{"compound": "CoIrRhTi", "space_group": "Pmmm", "method": "r2SCAN", "bulk modulus [GPa]": 237}